r²SCAN gives Ca$_{2}$CoH$_{5}$ [I4mm, no. 107] an electron density of states mass of 1.6 m_e, an effective density of conduction states at 300 K of 5e+19 per cm³, a distance to the next conduction band of 1.85 eV, a hole mass of 1.6 m_e, a hole density of states mass of 2.9 m_e and an effective density of valence states at 300 K of 1.3e+20 per cm³.
r²SCAN predicts that Br$_{2}$H$_{2}$O$_{2}$PbSr [Cm, no. 8] has an electron density of states mass of 1.6 m_e, an effective density of conduction states at 300 K of 4.9e+19 per cm³, a distance to the next conduction band of 1.14 eV, a hole mass of 2.0 m_e, a hole density of states mass of 3.0 m_e and an effective density of valence states at 300 K of 1.3e+20 per cm³.
r²SCAN predicts that MgNa$_{4}$O$_{6}$Te [C2, no. 5] has an electron density of states mass of 0.45 m_e, an effective density of conduction states at 300 K of 7.6e+18 per cm³, a distance to the next conduction band of 4.11 eV, a hole mass of 17 m_e, a hole density of states mass of 22 m_e and an effective density of valence states at 300 K of 2.5e+21 per cm³.
r²SCAN gives CaF$_{6}$Rb$_{4}$ [R$\bar{3}$c, no. 167] an electron density of states mass of 0.54 m_e, an effective density of conduction states at 300 K of 1e+19 per cm³, a distance to the next conduction band of 1.42 eV, a hole mass of 42 m_e, a hole density of states mass of 23 m_e and an effective density of valence states at 300 K of 2.7e+21 per cm³.
r²SCAN+rVV10 gives BiS$_{4}$Tl$_{2}$Y [P2/m, no. 10] an electron density of states mass of 0.30 m_e, an effective density of conduction states at 300 K of 4.1e+18 per cm³, a distance to the next conduction band of 0.40 eV, a hole mass of 0.47 m_e, a hole density of states mass of 0.48 m_e and an effective density of valence states at 300 K of 8.4e+18 per cm³.
r²SCAN gives FrTl(SO4)2 [R-3] an electron density of states mass of 1.5 m_e, an effective density of conduction states at 300 K of 4.6e+19 per cm³, a distance to the next conduction band of 3.60 eV, a hole mass of 5.8 m_e, a hole density of states mass of 12 m_e and an effective density of valence states at 300 K of 1.1e+21 per cm³.
r²SCAN+U predicts that FeO$_{6}$SnW [C2/c, no. 15] has an electron density of states mass of 2.7 m_e, an effective density of conduction states at 300 K of 1.1e+20 per cm³, a distance to the next conduction band of its spin of 0.05 eV, a hole mass of 22 m_e, a hole density of states mass of 22 m_e and an effective density of valence states at 300 K of 2.6e+21 per cm³.
r²SCAN predicts that Ba2YCu5S6 [C2/m] has an electron density of states mass of 1.5 m_e, an effective density of conduction states at 300 K of 4.5e+19 per cm³, a distance to the next conduction band of 0.54 eV, a hole mass of 1.0 m_e, a hole density of states mass of 1.2 m_e and an effective density of valence states at 300 K of 3.5e+19 per cm³.
r²SCAN gives K2Cd(N3)4 [C2/m] an electron density of states mass of 6.9 m_e, an effective density of conduction states at 300 K of 4.5e+20 per cm³, a distance to the next conduction band of 1.21 eV, a hole mass of 2.9 m_e, a hole density of states mass of 5.4 m_e and an effective density of valence states at 300 K of 3.2e+20 per cm³.
r²SCAN predicts that Au$_{4}$Cs$_{5}$I [P4/mmm, no. 123] has an electron density of states mass of 0.81 m_e, an effective density of conduction states at 300 K of 1.8e+19 per cm³, a distance to the next conduction band of 0.39 eV, a hole mass of 0.40 m_e, a hole density of states mass of 0.36 m_e and an effective density of valence states at 300 K of 5.5e+18 per cm³.
r²SCAN+rVV10 predicts that Cl$_{8}$PtS$_{2}$ [P2$_{1}$/c, no. 14] has an electron density of states mass of 3.2 m_e, an effective density of conduction states at 300 K of 1.4e+20 per cm³, a distance to the next conduction band of 0.00 eV, a hole mass of 3.2 m_e, a hole density of states mass of 7.7 m_e and an effective density of valence states at 300 K of 5.4e+20 per cm³.
r²SCAN+U gives TbCrO3 [Pnma] an electron density of states mass of 3.8 m_e, an effective density of conduction states at 300 K of 1.9e+20 per cm³, a distance to the next conduction band of its spin of 0.00 eV, a hole mass of 3.7 m_e, a hole density of states mass of 7.5 m_e and an effective density of valence states at 300 K of 5.1e+20 per cm³.
r²SCAN predicts that MgHgS2 [Cm] has an electron density of states mass of 0.19 m_e, an effective density of conduction states at 300 K of 2e+18 per cm³, a distance to the next conduction band of 1.02 eV, a hole mass of 1.3 m_e, a hole density of states mass of 2.2 m_e and an effective density of valence states at 300 K of 8.5e+19 per cm³.
r²SCAN+rVV10 gives RbCl4F [C2/c] an electron density of states mass of 2.1 m_e, an effective density of conduction states at 300 K of 7.7e+19 per cm³, a distance to the next conduction band of 0.29 eV, a hole mass of 5.1 m_e, a hole density of states mass of 13 m_e and an effective density of valence states at 300 K of 1.2e+21 per cm³.
r²SCAN+rVV10 predicts that RbCaSb [P4/nmm] has an electron density of states mass of 1.6 m_e, an effective density of conduction states at 300 K of 5.1e+19 per cm³, a distance to the next conduction band of 0.00 eV, a hole mass of 3.2 m_e, a hole density of states mass of 12 m_e and an effective density of valence states at 300 K of 1e+21 per cm³.
r²SCAN+rVV10 gives C$_{20}$H$_{20}$CoN$_{6}$O$_{10}$ [P$\bar{1}$, no. 2] an electron density of states mass of 8.2 m_e, an effective density of conduction states at 300 K of 5.9e+20 per cm³, a distance to the next conduction band of its spin of 0.02 eV, a distance to the conduction bottom of the other spin of 0.00 eV, a hole density of states mass of 11 m_e and an effective density of valence states at 300 K of 9.4e+20 per cm³.